Calculated properties

1. monoclinic PbSi<sub>2</sub>Ge<sub>3</sub> [Cm]: TPSS density of electronic states g(E) within roughly 0.4 eV on either side of the Fermi level 0.092 states/eV per atom
2. trigonal TaNbVN<sub>3</sub> [P3m1], neutral point defect Nb<sub>V</sub>, 24-atom supercell: PBEsol density of electronic states g(E) within roughly 0.4 eV on either side of the Fermi level 0.139 states/eV per atom
3. PdPtTe2 [R3m], S substituting for Te (next to 3 Pd), 1 in 14: PBE+D3(BJ) density of electronic states g(E) within roughly 0.4 eV on either side of the Fermi level 0.483 states/eV per atom
4. Ta2NbN3 [Amm2]: LAK density of electronic states g(E) within roughly 0.4 eV on either side of the Fermi level 0.040 states/eV per atom
5. monoclinic W<sub>2</sub>ReMoS<sub>7</sub>Se [Pm]: GFN1-xTB (tight binding) (remark: doubtful: it relaxed to a cell whose proportions differ from the given one's by over 8%) density of electronic states g(E) within roughly 0.4 eV on either side of the Fermi level 0.240 states/eV per atom
6. W3AlC2 [P63/mmc], Ga substituting for Al, 25% Ga: LDA density of electronic states g(E) within roughly 0.4 eV on either side of the Fermi level 0.607 states/eV per atom
7. tetragonal SrGa<sub>4</sub> [I4/mmm]: PBE density of electronic states g(E) within roughly 0.4 eV on either side of the Fermi level 0.270 states/eV per atom
8. trigonal HfZrN<sub>2</sub> [P-3m1], neutral point defect N<sub>i</sub>, 32-atom supercell: PBEsol density of electronic states g(E) within roughly 0.4 eV on either side of the Fermi level 0.252 states/eV per atom
9. monoclinic SnGe<sub>9</sub> [Cm], point defect Ga<sub>Ge</sub> (site 5 of 9), substituted fraction x = 1/27: r2SCAN (remark: doubtful) density of electronic states g(E) within roughly 0.4 eV on either side of the Fermi level 0.108 states/eV per atom
10. tetragonal Be<sub>12</sub>Pt [I4/mmm], neutral point defect V<sub>Be</sub> (site 1 of 3), 52-atom supercell: PBE density of electronic states g(E) within roughly 0.4 eV on either side of the Fermi level 0.147 states/eV per atom
11. monoclinic Au<sub>9</sub>HgSn<sub>2</sub> [C2]: PBE+D3(BJ) density of electronic states g(E) within roughly 0.4 eV on either side of the Fermi level 0.298 states/eV per atom
12. tetragonal Fe<sub>2</sub>CoAl [P4/mmm], neutral point defect V<sub>Fe</sub>, 32-atom supercell: PBE density of electronic states g(E) within roughly 0.4 eV on either side of the Fermi level 0.880 states/eV per atom, spin polarization near the Fermi level -56.81 %, total spin magnetic moment of the cell 45.2 μ_B, maximum local spin moment 2.492 μ_B